formula	space group	theory	result
Pt2IrS6	C2/m, no. 12	r2SCAN+rVV10	E_exf 26.0 meV/Å²; E_exfol/atom 94 meV per atom; exfoliation energy relative to a lower-energy bulk stacking 35.9 meV/Å²; monolayer density of states at the Fermi level 0.50 per eV per atom; monolayer work function 6.30 eV
Tl2MnI2Br2	C2/m	r2SCAN+U+rVV10	E_exf 19.6 meV/Å²; E_exfol/atom 96 meV per atom; ionisation energy of the monolayer 5.69 eV
Sn2GeI6	P-31m, no. 162	r2SCAN+rVV10	E_exf 12.2 meV/Å²; E_exfol/atom 68 meV per atom; ionisation energy of the monolayer 5.94 eV
Au2SiS3	Pnnm, no. 58	r2SCAN+rVV10	E_exf 18.1 meV/Å²; E_exfol/atom 70 meV per atom; ionisation energy of the monolayer 5.72 eV
SrCaN	C2/m, no. 12	r2SCAN+rVV10	E_exf 67.2 meV/Å²; E_exfol/atom 266 meV per atom; monolayer density of states at the Fermi level 0.42 per eV per atom; monolayer work function 3.60 eV; monolayer thickness t (top to bottom atomic plane) 2.87 angstrom
CrTeSe4	C2/m, no. 12	r2SCAN+rVV10	E_exf 18.9 meV/Å²; E_exfol/atom 77 meV per atom; exfoliation energy relative to a lower-energy bulk stacking 20.1 meV/Å²; monolayer density of states at the Fermi level 0.22 per eV per atom; band overlap energy of an isolated layer 0.22 eV
AuPS2	Cm	r2SCAN+rVV10	E_exf 24.2 meV/Å²; E_exfol/atom 93 meV per atom; vacuum level difference between the two sides of the monolayer 1.07 eV; monolayer thickness t (top to bottom atomic plane) 3.36 angstrom
IrTeSe	P3m1, no. 156	r2SCAN+rVV10	E_exf 45.0 meV/Å²; E_exfol/atom 189 meV per atom; monolayer density of states at the Fermi level 0.67 per eV per atom; vacuum level difference between the two sides of the monolayer 0.24 eV; monolayer thickness t (top to bottom atomic plane) 2.82 angstrom
LiPuBr4	P2/m, no. 10	r2SCAN+rVV10	E_exf 11.2 meV/Å²; E_exfol/atom 55 meV per atom; ionisation energy of the monolayer 6.11 eV; single-layer electron affinity 5.05 eV
NiIBr4	C2/c, no. 15	r2SCAN+U+rVV10	E_exf 14.2 meV/Å²; E_exfol/atom 56 meV per atom; monolayer density of states at the Fermi level 0.32 per eV per atom; monolayer work function 6.55 eV
TcOCl2	Immm, no. 71	r2SCAN+rVV10	E_exf 16.6 meV/Å²; E_exfol/atom 52 meV per atom; monolayer density of states at the Fermi level 0.39 per eV per atom; monolayer work function 5.70 eV; monolayer thickness t (top to bottom atomic plane) 3.47 angstrom
SrRuB	P4/nmm	r2SCAN+rVV10	E_exf 60.7 meV/Å²; E_exfol/atom 164 meV per atom; monolayer density of states at the Fermi level 0.66 per eV per atom; monolayer work function 3.29 eV; monolayer thickness t (top to bottom atomic plane) 4.74 angstrom